With r2SCAN with HSE06 band edges, we obtain for Y3Si5 on AlGaAs2(110) (remark: this method failed a lab check: a barrier's change between two contacts on one III–V crystal; this method failed a lab check: a barrier's change between two nitrides or other such compounds on Si or Ge) an n-type barrier height of 0.90 eV and a p-type barrier height of 0.84 eV.
With r²SCAN, we obtain for rhombohedral Ni3In2Se2 [R-3m, #166] an energy of the lowest-lying plasmon of 15.05 eV and a spectral width of the hyperbolic regime of 0.00 eV.
Calculations on orthorhombic BaLaAgSeS2 [Cmcm, #63] with r2SCAN + spin-orbit coupling yield an undoped a-axis Seebeck coefficient at 900 K of -521 μV/K and a b-axis Seebeck coefficient αb (undoped, T = 900 K) of -554 μV/K.
Calculations on orthorhombic Pu2N2F7 [Cmmm, #65] with r2SCAN+rVV10 yield a cohesive energy per atom of 5.30 eV atom⁻¹ and a mass density of 5.55 g/cc.
Calculations on Hf-site Ba neighboring O-site C in monoclinic HfO2 with HSE yield an Eb (> 0 is attractive) for Ba_{Hf}²⁻ + C_{O}³⁺ → (Ba_{Hf}-C_{O})⁺ of 2.98 eV.
Calculations on monoclinic Y4Al4O11 [Pm, #6] with r²SCAN yield a polaronic hole mass of 2.1 m_0.
With r²SCAN, we obtain for tetragonal SrRhPtGa2 [I-4m2, #119] a Pt-site Vzz of 8.80 ×10²¹ V/m² and a Pt quadrupolar asymmetry parameter ηQ of 0.00.
With r2SCAN + spin-orbit coupling, we obtain for monoclinic MnPd4Sb [C2/m, #12] a MAE per unit volume of 0.038 MJ/m³ and a magnetocrystalline anisotropy energy of 0.023 meV per magnetic atom.